Calculations on a periodic (100) heterostructure of rutile-structured TiO<sub>2</sub> and HfO<sub>2</sub> (stress-free P2 phase, 5/1 cation-plane repeat, a, b, c directions of ideal rutile) with DFT-PBEsol (remark: the same calculation in PBEsol on the r2SCAN+rVV10 structure missed its lab check; the rutile cell can't hold a distortion that may lower it) yield an optical permittivity along a of 6.69, an optical permittivity along b of 6.76 and an optical permittivity along c of 7.63.
With PBEsol on r²SCAN+rVV10 geometries, we obtain for anatase TiO<sub>2</sub>:Sc (2 Sc replacing Ti, 1 O vacancy, 16-formula-unit cell) (lowest-energy config. found, stress = 0, SG Pm, ideal anatase axes a ≤ b) (remark: this method missed its lab check) an optical permittivity along a of 6.34, an optical permittivity along b of 6.05 and an optical permittivity along c of 5.77.